Computed values

- Si (space group Fd-3m), interstitial Zn at the 90° Shockley partial, Burgers vector 1/6⟨112⟩, line along ⟨110⟩, glide plane (111), core structure: glide set, with the double-period reconstruction, one defect per 15.4 Å of line: DFT (r2SCAN) (remark: not checked against measurements) Fermi level above the bulk VBM at which the defect in the bulk changes between charge states +2 and +1 0.03 eV, Fermi level above the bulk VBM at which the defect in the bulk changes between charge states +1 and 0 0.40 eV
- GaAs (space group F-43m), C on Ga's site at the As core of the 30° Shockley partial, Burgers vector 1/6⟨112⟩, line along ⟨110⟩, glide plane (111), core structure: glide set, with its core atoms paired along the line, one defect per 16.0 Å of line: DFT (r2SCAN) (remark: not checked against measurements) Fermi level above the bulk VBM at which the defect at the core changes between charge states +1 and 0 0.31 eV, Fermi level above the bulk VBM at which the defect at the core changes between charge states 0 and -1 0.55 eV, Fermi level above the bulk VBM at which the defect in the bulk changes between charge states +1 and 0 0.85 eV
- SiC (space group P63mc), C vacancy at the Si core of the basal 90° Shockley partial, 4H polytype, Burgers vector 1/3⟨1-100⟩, line along ⟨11-20⟩, glide plane (0001), core structure: glide set, with the double-period reconstruction, one defect per 12.3 Å of line: DFT (r2SCAN) (remark: not checked against measurements) Fermi level above the bulk VBM at which the defect in the bulk changes between charge states 0 and -1 2.24 eV, Fermi level above the bulk VBM at which the defect in the bulk changes between charge states -1 and -2 2.36 eV